According to ωB97X-D3(BJ), gaseous PS2⁻ (singlet, anion of: phosphorus disulfide) has a distance between the central P atom and a coordinating S atom of 1.965 Å and a bond angle ∠(S–P–S) of 115 degrees.